Simulation summary

Within r2SCAN, a two-dimensional structure of VSe2 is found to have an electron affinity χ of 5.31 eV.
Within mTASK, the BiYO4(0 0 1) surface (space group P2/c) (5.4 Å thin film) is found to have an E_vac − E_VBM of 7.36 eV.
Within PET-MAD-S 1.6 (machine-learned potential), In6Pd2Rh (space group P-3m1) is found to have a ΔHf of -0.46 eV/atom.
Within PET-OMAD-S (machine-learned potential), SnCuSb2 (space group I-42d) is found to have a wavenumber of the lowest-lying optical phonon at the Brillouin zone centre (negative if imaginary) of 34.80 1/cm.
Within HSE06, the Cu3Au-type Pt3V(3 1 1) surface (4.7 Å thin film) is found to have a density of states within about 0.2 eV of the Fermi energy of 0.360 states/eV per atom, a spin polarization around the Fermi energy of 28.12 % and a maximum site-projected spin moment of 1.733 Bohr magnetons.
Within r2SCAN, Cd3Mg2S3Te2 (space group Cm) is found to have a unit-cell edge length a of 7.444 Å, a b lattice parameter of 4.298 Å and a cell parameter along the c axis of 17.81 Å.
WMo2S4Te2 (space group Cm) was studied in rVV10, where its mean atomic volume equals 21.2 Å³/atom.
the Gd2Ge2O7(1 1 0) surface (space group C2/m) (16.6 Å thin film) was studied in rigid-ion Morse (force field), where its surface energy σ equals 0.91 J/m^2.
Ge on the P site in In3CuP2Te2 (space group P-4m2) (sublattice concentration 1/8) was studied in r2SCAN, where its unit-cell edge length a equals 4.280 Å, its cell parameter along the c axis equals 12.28 Å, its mean distance between the dopant and its 4 nearest neighbours equals 2.583 Å and its ΔV_atom/V_atom equals 0.657 %.
the monoclinic GeO2(0 0 1) surface (7.0 Å thin film) was studied in r2SCAN+rVV10, where its electron affinity χ equals 5.15 eV.
Ga on the Zn site in ZnAgPd2 (space group P4/mmm) (12.5% Ga-doped) was studied in PBEsol, where its density of states within about 0.4 eV of the Fermi energy equals 0.255 states/eV per atom.
Within HISS, the MoO2(1 1 1) surface (space group Fm-3m) (8.5 Å thin film) is found to have an E_vac − E_VBM of 6.97 eV.
Within MACE-MPA-0 (machine-learned potential), Hg substituting for Al (next to 1 As and 3 P) in Al6P5As (space group C222) (1 in 24) is found to have an energy of substitution of 1.78 eV.
Ba on the La site in BiLa2S (space group R-3m) (sublattice concentration 1/14) was studied in vdW-DF3-opt1, where its density of states within about 0.4 eV of the Fermi energy equals 0.445 states/eV per atom.
Within optB88-vdW, a neutral Mg vacancy (site 2 of 3) in Al2Mg6Sr (space group P4/mmm) (supercell of 72 atoms) is found to have a density of states within about 0.4 eV of the Fermi energy of 0.470 states/eV per atom.
Within MS2, Al4Si2SeS (space group I-4) is found to have a mean atomic volume of 22.5 Å³/atom.